Simulation summary

We ran r²SCAN+rVV10 on the (001) surface plane of monoclinic vanadium trifluoride oxide (P2_1/c) (outermost layer F, subsurface F) and found that its isotropic part of the surface stress tensor (positive for tension) is -0.1 N/m.
When C substituting for N in monoclinic SrMgP3O2N5 (P2_1/c) (4e Wyckoff site, (x, y, z) = (0.32, 0.02, 0.7)) is calculated with r²SCAN with HSE06 band edges, the zero-phonon energy for electron capture at a centre of charge 0 is 3.40 eV, the E_rel (e⁻ capture at q = 0) is 1.08 eV, the average phonon energy ⟨ħω⟩ for electron trapping at a defect of charge 0 is 92 meV, the HR factor S, lower limit (e⁻ capture, charge state 0) is 11.7, the classical NMP barrier (e⁻ capture, initial charge state 0) is 1.24 eV and the Eem (radiative e⁻ capture, initial charge 0) is 2.32 eV.
When Li on Zn's site in Zn2Sn2As3P (C2) (in the growth that favours it most) is calculated with r²SCAN+rVV10 with HSE06 band edges, the defect formation energy with EF halfway between the VBM and CBM is 0.41 eV.
We ran r²SCAN+rVV10 with HSE06 band edges on Cd on Te's site in CdBeTe2 (I-42d) and found that its number of unpaired spins in charge state +2 is 0.00, its number of unpaired spins in charge state +1 is 1, its number of unpaired spins in charge state 0 is 0.00, its number of unpaired spins in charge state -1 is 1 and its number of unpaired spins in charge state -2 is 0.00.
We ran DFT-r2SCAN on the (110) surface of CrAu4 (I4/m) (ending in Au over Au and Cr) and found that its WF is 4.89 eV.
When the (10-10) surface plane of hexagonal ErRhSn (P-62m) (outermost layer a half-occupied layer of ErRhSn, subsurface Sn) is calculated with DFT-r2SCAN, the WF is 3.87 eV.
When a substitutionally disordered alloy of Sr0.5Ca0.5SnO3 (Pnma) is calculated with DFT-r2SCAN, the mixing energy is 11.0 meV atom⁻¹, the interaction parameter of mixing Ω_mix is 0.220 eV per shared site, the ρ is 5.96 g/cm³ and the relative volume deviation from Vegard's law is 0.3 %.
We ran DFT-r2SCAN on a neutral B-site vacancy in orthorhombic Al2B24C (Pnn2) (4c position, (x, y, z) = (0.08, 0.33, 0.66), boron-rich environment) (remark: Another defect let the crystal relax to a form that is 3 meV per atom lower, so the crystal may be unstable, though in a metal so small a gain may come from the sampling of k-points) and found that its formation energy before relaxation is 0.03 eV.
We ran r²SCAN+rVV10 on the (0001) surface plane of rhombohedral BiSiTe3 (R-3) (outermost layer 3 Te, subsurface Si) and found that its Te surface-atom displacement along the outward normal, referenced to the slab center is 0.01 angstrom.
We ran r²SCAN+rVV10 with HSE06 band edges on C substituting for O in orthorhombic AgVO3·H2O (Pnma) (4c site (0.12, 0.25, 0.95)) and found that its (+1/+2) double donor level above the valence band is 1.31 eV, its (+1/+2) double donor level below the conduction band is 2.02 eV, its (0/+1) donor level above the valence band is 1.59 eV, its (0/+1) donor level below the conduction band is 1.74 eV, its (-1/0) acceptor level above the valence band is 1.90 eV and its (-1/0) acceptor level below the conduction band is 1.44 eV.
We ran r²SCAN+rVV10 on a random alloy of ZrSe1.875S1.125 (P21/m) and found that its formation energy per atom is -1.31 eV atom⁻¹.
We ran DFT-r2SCAN on a neutral S-site vacancy in rhombohedral ordered MgSe0.5S0.5 (R-3m) (in the sulfur-rich limit) and found that its formation energy before relaxation is 4.85 eV and its ΔM_tot is 0.0 Bohr magnetons.